Simulation summary

Q: What does r2SCAN+rVV10 give for a (041) slab of PdTl2Se2 in Cmc21, No. 36 (remark: perhaps lowered by a distortion)?
A: The surface energy γ is 0.44 J/m2.

Task: estimate the r2SCAN+rVV10 result for a (100) slab of Zr2Sc2O in Fd-3m, No. 227.
Answer: surface energy γ 1.15 J/m2

Task: estimate the r²SCAN result for a (001) slab of TiCo3O8 in Immm, No. 71.
Answer: surface energy γ 1.03 J/m2

Task: estimate the r²SCAN result for a (111) slab of ordered Hf0.5Zr0.5O2 in P21, No. 4.
Answer: surface energy γ 1.39 J/m2

Task: estimate the r2SCAN+rVV10 result for a (010) slab of ZnSbAsO4 in Pbam, No. 55.
Answer: surface energy γ 0.65 J/m2

Task: estimate the r²SCAN result for the (013) surface of NiIrSi in Pnma (no spin).
Answer: surface energy γ 2.09 J/m2

Q: What does r²SCAN give for the (010) surface of CoNiSi in C2/m (remark: perhaps lowered by a distortion)?
A: The surface energy γ is 2.07 J/m2.

Q: What does r2SCAN+rVV10 give for the (100) surface of FeSeS in Pbca (no spin)?
A: The surface energy γ is 1.18 J/m2.

Q: What does r2SCAN+rVV10 give for the (123) surface of CuHgZnAlS4 in I-4 (remark: may be polar)?
A: The surface energy γ is 0.76 J/m2.

Task: estimate the r2SCAN+rVV10 result for a (012) slab of ordered K0.5Na0.5LiMgSiS4 in Pca21, No. 29.
Answer: surface energy γ 0.50 J/m2

Task: estimate the r²SCAN result for a (010) slab of SnTm2S5 in Imm2, No. 44.
Answer: surface energy γ 0.12 J/m2

Task: estimate the r2SCAN+rVV10 result for a (310) slab of ordered Hg0.25Cd0.75S in P-43m, No. 215 (remark: perhaps lowered by a distortion).
Answer: surface energy γ 0.59 J/m2